According to RPA@r²SCAN, P8SeS3 in Cm, monoclinic has an E_mix (ref. P2Se and P2S, both P21/m) of 0.767 meV/atom.